harmonic transition-state theory on r²SCAN+rVV10//rev-vdW-DF2 gives the reaction NiCp(NO)* → Ni(cyclo[CCHCHCHCH])(NO)* + H* on Al/Ni-terminated NiAl(110) precovered with 12.8 Al per nm² (0.94 nm² cell) (remark: the same calculation in rev-vdW-DF2 missed its lab check on clean surfaces' barriers; the surface itself rearranges; the barrier may be too low, as DFT didn't follow the whole path; may be too fast, as any rise to the separated fragments isn't counted) a base-10 logarithm of the forward reaction rate constant in s⁻¹ at 200 °C of -3.3, a base-10 logarithm of the forward reaction rate constant in s⁻¹ at 300 °C of -0.5, a base-10 logarithm of the forward reaction rate constant in s⁻¹ at 400 °C of 1.4 and a common logarithm of the reaction probability per molecule striking the surface from the gas at 300 °C of 0.0.
harmonic transition-state theory on optB88-vdW//rev-vdW-DF2 gives the elementary step (CH3)2NNH2* → CH3N(CH2)NH2* + H* on F-covered Ru(0001) with 11.8 preadsorbed F atoms per nm² (1.02 nm² cell) (remark: the same calculation in rev-vdW-DF2 missed its lab check on clean surfaces' barriers; the barrier may be too high, as the path starts above the reactants' lowest state; may be too fast, as any rise to the separated fragments isn't counted) a base-10 logarithm of the forward reaction rate constant in s⁻¹ at 200 °C of 1.8, a base-10 logarithm of the forward reaction rate constant in s⁻¹ at 300 °C of 3.6 and a base-10 logarithm of the forward reaction rate constant in s⁻¹ at 400 °C of 4.8.
harmonic transition-state theory on rev-vdW-DF2 predicts that the reaction of adsorbed H2O with adsorbed chlorine to form adsorbed HCl and adsorbed OH on Al/Cu-terminated θ-CuAl2(101) (remark: this method missed its lab check on barriers) has a log10 k_fwd (s⁻¹ per site, unit coverages) at 200 °C of 7.1, a log10 k_fwd (s⁻¹ per site, unit coverages) at 300 °C of 8.1, a log10 k_fwd (s⁻¹ per site, unit coverages) at 400 °C of 8.8 and a log10 of the reverse rate constant in s⁻¹ at 300 °C, per site at unit coverages of 12.1.
harmonic transition-state theory on rev-vdW-DF2 gives cleavage of SiCl4* into SiCl3* + Cl* on a tetragonal MoSi2(112) slab terminated by Si and pre-covered by 4.0 N(CH3)2 per nm² (1.24 nm² cell) (remark: this method missed its lab check on clean surfaces' barriers; the barrier may be too low, as DFT didn't follow the whole path; may be too fast, as any rise to the separated fragments isn't counted) a base-10 logarithm of the forward reaction rate constant in s⁻¹ at 200 °C of 4.1, a base-10 logarithm of the forward reaction rate constant in s⁻¹ at 300 °C of 5.7, a base-10 logarithm of the forward reaction rate constant in s⁻¹ at 400 °C of 6.9 and a log10 of the reactive uptake coefficient at 300 °C, excluding site blocking by the layer of -7.2.
harmonic transition-state theory on r²SCAN+rVV10//rev-vdW-DF2 predicts that the conversion of Rh(acac)(CO)2* to co-adsorbed Rh(CO)2* and acac* on Rh(211) covered beforehand with 7.3 CO per nm² (1.78 nm² cell, acac: acetylacetonate) (remark: the same calculation in rev-vdW-DF2 missed its lab check on clean surfaces' barriers; the slab's lower magnetic state isn't used; may be too fast, as any rise to the separated fragments isn't counted) has a base-10 logarithm of the forward reaction rate constant in s⁻¹ at 200 °C of 4.7, a base-10 logarithm of the forward reaction rate constant in s⁻¹ at 300 °C of 6.2, a base-10 logarithm of the forward reaction rate constant in s⁻¹ at 400 °C of 7.2 and a log10 of the reactive uptake coefficient at 300 °C, excluding site blocking by the layer of 0.0.
harmonic transition-state theory on r²SCAN+rVV10//rev-vdW-DF2 predicts that the elementary step NH3* → NH2* + H* on the Ir(111) surface precovered by 2.5 Me-amd nm⁻² (1.61 nm² cell, Me-amd: N,N'-dimethylacetamidinate) (remark: the same calculation in rev-vdW-DF2 missed its lab check on clean surfaces' barriers) has a base-10 logarithm of the forward reaction rate constant in s⁻¹ at 200 °C of 3.1, a base-10 logarithm of the forward reaction rate constant in s⁻¹ at 300 °C of 4.9, a base-10 logarithm of the forward reaction rate constant in s⁻¹ at 400 °C of 6.1 and a log10 of the reverse rate constant in s⁻¹ at 300 °C, per site at unit coverages of 5.0.
harmonic transition-state theory on rev-vdW-DF2 predicts that HCOOH* → COOH* + H* on Cp-precovered Mo(321) (2.4 Cp/nm²) (1.67 nm² cell) (remark: this method missed its lab check on clean surfaces' barriers; the layer has a lower arrangement that the search missed; the barrier may be far too high, as the path may not begin at the reactant's lowest pose) has a base-10 logarithm of the forward reaction rate constant in s⁻¹ at 200 °C of 7.0, a base-10 logarithm of the forward reaction rate constant in s⁻¹ at 300 °C of 8.1, a base-10 logarithm of the forward reaction rate constant in s⁻¹ at 400 °C of 8.8 and a log10 of the reverse rate constant in s⁻¹ at 300 °C, per site at unit coverages of 4.5.
harmonic transition-state theory on rev-vdW-DF2 predicts that the reaction ZrHCpCl2* → ZrCpCl2* + H* on Al-terminated D023-ZrAl3(110) (remark: this method missed its lab check on barriers) has a base-10 logarithm of the forward reaction rate constant in s⁻¹ at 200 °C of 9.3, a base-10 logarithm of the forward reaction rate constant in s⁻¹ at 300 °C of 10.0, a base-10 logarithm of the forward reaction rate constant in s⁻¹ at 400 °C of 10.5 and a log10 of the reverse rate constant in s⁻¹ at 300 °C, per site at unit coverages of 10.8.
harmonic transition-state theory on RPBE//rev-vdW-DF2 predicts that SiH3Cl* → SiH3* + Cl* on Ni/Si-terminated NiSi(111) with 1.9 (Cp) per nm² already adsorbed (1.54 nm² cell) (remark: an adsorbed state may be short-lived; the reactant is unbound in this method, so this means little) has a base-10 logarithm of the forward reaction rate constant in s⁻¹ at 200 °C of 9.4, a base-10 logarithm of the forward reaction rate constant in s⁻¹ at 300 °C of 9.8 and a base-10 logarithm of the forward reaction rate constant in s⁻¹ at 400 °C of 10.2.
harmonic transition-state theory on r²SCAN+rVV10//rev-vdW-DF2 predicts that the elementary step cyclo[C(CH2CH3)(SiI)CHCHCHCH]* → C5H4Et* + SiI* on the CoSi2(110) surface terminated by both cobalt and silicon (remark: the same calculation in rev-vdW-DF2 missed its lab check on barriers; the barrier may be too low, as DFT didn't follow the whole path) has a base-10 logarithm of the forward reaction rate constant in s⁻¹ at 200 °C of 4.8, a base-10 logarithm of the forward reaction rate constant in s⁻¹ at 300 °C of 6.3, a base-10 logarithm of the forward reaction rate constant in s⁻¹ at 400 °C of 7.4 and a log10 of the reverse rate constant in s⁻¹ at 300 °C, per site at unit coverages of 0.1.
harmonic transition-state theory on rev-vdW-DF2 predicts that the reaction Hhfac* → hfac* + H* on Al/Cu-terminated η2-CuAl(001) (axes b < c < a) (Hhfac: hexafluoroacetylacetone (enol), hfac: hexafluoroacetylacetonate) (remark: this method missed its lab check on barriers; the surface itself rearranges) has a base-10 logarithm of the forward reaction rate constant in s⁻¹ at 200 °C of 7.7, a base-10 logarithm of the forward reaction rate constant in s⁻¹ at 300 °C of 8.7, a base-10 logarithm of the forward reaction rate constant in s⁻¹ at 400 °C of 9.4, a log10 of the reverse rate constant in s⁻¹ at 300 °C, per site at unit coverages of 4.4 and a common logarithm of the reaction probability per molecule striking the surface from the gas at 300 °C of 0.0.
harmonic transition-state theory on RPBE//rev-vdW-DF2 gives the elementary step H2O* + Cl* → HCl* + OH* on Al/Ru-terminated RuAl(110) a log10 k_fwd (s⁻¹ per site, unit coverages) at 200 °C of 2.4, a log10 k_fwd (s⁻¹ per site, unit coverages) at 300 °C of 4.2, a log10 k_fwd (s⁻¹ per site, unit coverages) at 400 °C of 5.5 and a log10 of the reverse rate constant in s⁻¹ at 300 °C, per site at unit coverages of 10.6.
harmonic transition-state theory on r²SCAN+rVV10//rev-vdW-DF2 gives the reaction cyclo[CCHCHCHCH]* → CHCHCHCHC* on Si/Ti-terminated C54-TiSi2(131) (axes a < b < c) (remark: the same calculation in rev-vdW-DF2 missed its lab check on barriers) a base-10 logarithm of the forward reaction rate constant in s⁻¹ at 200 °C of -4.2, a base-10 logarithm of the forward reaction rate constant in s⁻¹ at 300 °C of -1.1, a base-10 logarithm of the forward reaction rate constant in s⁻¹ at 400 °C of 1.1 and a log₁₀ of the backward rate constant kb (s⁻¹) at 300 °C of 2.1.
harmonic transition-state theory on optB88-vdW//rev-vdW-DF2 predicts that the reaction Si3H8* → SiH3SiHSiH3* + H* on Si-terminated Mo3Si(110) precovered with 8.9 Si per nm² (1.35 nm² cell) (remark: the same calculation in rev-vdW-DF2 missed its lab check on clean surfaces' barriers; the barrier may be too low, as DFT didn't follow the whole path) has a base-10 logarithm of the forward reaction rate constant in s⁻¹ at 200 °C of 7.8, a base-10 logarithm of the forward reaction rate constant in s⁻¹ at 300 °C of 8.5, a base-10 logarithm of the forward reaction rate constant in s⁻¹ at 400 °C of 9.0, a log10 of the reverse rate constant in s⁻¹ at 300 °C, per site at unit coverages of 1.3 and a common logarithm of the reaction probability per molecule striking the surface from the gas at 300 °C of -1.9.